DFT results

N12 gives the O_i^0 defect in Cu3TaS3Te (R3m) (32-atom host supercell, chemical potentials taken from the elemental phases) (remark: doubtful: it includes the strain energy of another functional's geometry) an energy of formation of -0.72 eV.
PBEsol gives the v_Ta^0 defect (site 3 of 3) in Ta-Mo compound Ta3Mo (P-1) (32-atom simulation cell, Ta-rich chemical potentials) an energy of formation of 3.45 eV.
r2SCAN+SOC predicts that the v_Ag^0 defect (site 1 of 7) in Ag-Ga-Sn compound Ag14GaSn (Amm2) (32-atom host supercell, chemical potentials taken from the elemental phases) (remark: doubtful: it includes the strain energy of another functional's geometry) has an energy of formation of 0.95 eV.
PET-OMat-S (machine-learned potential) gives the Au_Cu^0 defect in Cu-Au-Sn compound CuAuSn (F-43m) (24-atom host supercell, chemical potentials taken from the elemental phases) an energy of formation of 0.02 eV.
SevenNet-l3i5 (machine-learned potential) predicts that the v_Y^0 defect in Y-Ru-Ga compound YRuGa (P-6m2) (36-atom host supercell, chemical potentials taken from the elemental phases) has an energy of formation of 2.23 eV.
r²SCAN predicts that the Mg_Au^0 defect (next to 3 In and 6 Mg) in Mg-Au-In compound MgAuIn (P-62m) (27-atom host supercell, chemical potentials taken from the elemental phases) has an energy of formation of 1.16 eV.
SCAN+rVV10 predicts that the v_Na^0 defect in sodium copper arsenide Na2CuAs (Cmcm) (32-atom host supercell, chemical potentials taken from the elemental phases) (remark: doubtful: it includes the strain energy of another functional's geometry) has an energy of formation of 1.72 eV.
HSE06 gives the v_Ge^0 defect (site 1 of 7) in Sn3Si5CGe7 (Cm) (48-atom host supercell, chemical potentials taken from the elemental phases) (remark: doubtful: it includes the strain energy of another functional's geometry) an energy of formation of 1.61 eV.
vdW-DF2 gives the v_Ti^0 defect in Ti-Zn-Al compound Ti2ZnAl3 (P63/mmc) (36-atom host supercell, chemical potentials taken from the elemental phases) (remark: doubtful: it includes the strain energy of another functional's geometry) an energy of formation of 1.81 eV.
HSE06 predicts that the Hf_Si^0 defect (next to 3 Hf, 1 Nb, 9 Si and 1 Ti) in hafnium titanium niobium silicide Hf2TiNbSi8 (C222) (36-atom host supercell, chemical potentials taken from the elemental phases) (remark: doubtful: it includes the strain energy of another functional's geometry) has an energy of formation of 1.54 eV.
HSE06 gives the v_Sb^0 defect in lanthanum indium antimonide La10In3Sb3 (P-62m) (32-atom host supercell, chemical potentials taken from the elemental phases) (remark: doubtful: it includes the strain energy of another functional's geometry) an energy of formation of 4.07 eV.
r2SCAN+rVV10 gives a neutral Cr vacancy in Cr2Ir9Ni (P4/mmm) (48-atom cell, from the pure elements) (remark: doubtful) an energy of formation of 3.38 eV.
PET-MAD-S 1.6 (machine-learned potential) gives the Th_In^0 defect in Th-Pd-In compound Th2Pd2In (P4/mbm) (30-atom host supercell, chemical potentials taken from the elemental phases) an energy of formation of 1.46 eV.
HSE06 gives the v_Ga^0 defect (site 1 of 6) in Ga4AsSb3 (Cm) (32-atom host supercell, chemical potentials taken from the elemental phases) (remark: doubtful: it includes the strain energy of another functional's geometry) an energy of formation of 2.99 eV.
MS1 predicts that the v_Ir^0 defect in Hf-Ir-Au compound Hf3Ir2Au3 (P-62m) (24-atom host supercell, chemical potentials taken from the elemental phases) (remark: doubtful: it includes the strain energy of another functional's geometry) has an energy of formation of 2.07 eV.
LDA predicts that the v_As^0 defect (next to 1 B) in Al2BAs3 (Imm2) (30-atom host supercell, chemical potentials taken from the elemental phases) (remark: doubtful: it includes the strain energy of another functional's geometry) has an energy of formation of 3.51 eV.